Simulation summary

When the (001) TiPdSn surface (P-4m2) is calculated with DFT (PBEsol) (remark: may be polar), the γ_surf is 1.69 J/m2.

When the (10-12) HfTiN2 surface (P63/mmc) is calculated with DFT (r2SCAN), the γ_surf is 2.00 J/m2.

When the (100) surface of Ti3TaN4 (Pm-3m) is calculated with DFT (r2SCAN), the γ_surf is 1.52 J/m2.

When the (102) PbBiTe2I surface (P21/m) is calculated with r2SCAN+rVV10, the γ_surf is 0.26 J/m2.

We ran r2SCAN+U on the (100) surface of NiV2O6 (P-1) and found that its γ_surf is 0.72 J/m2.

We ran r2SCAN+rVV10 on the (021) surface of PoSe3 (Cmcm) and found that its γ_surf is 0.25 J/m2.

When the (100) surface of Al4Sb3As (P-43m) is calculated with r2SCAN+rVV10, the γ_surf is 1.02 J/m2.

When the (100) LaAlO3 surface (I4/mcm) is calculated with DFT (r2SCAN), the γ_surf is 1.50 J/m2.